{"formula": "unsupported (001) nanosheet comprising 6 cationic layers of orthorhombic Pca21-ZrO2", "case": "Ti-doped in the outermost cation plane of the positive polar face, 1 Zr replaced per 1×2 cell of 53 Å², 2 OH⁻ per cell added to that face and 2 H⁺ to the negative face, polar axis c", "xc": "LDA on r²SCAN+rVV10 geometries", "remark": "not checked against measurements", "solution energy relative to rutile TiO2 and monoclinic ZrO2 [eV per Ti]": -0.658}